Task: estimate the DFT-HSE06 result for tetragonal Y4PdZn (P4/mmm) (remark: without LO-TO splitting).
Answer: highest phonon wavenumber at q = 0 (without LO–TO splitting) 162 cm-1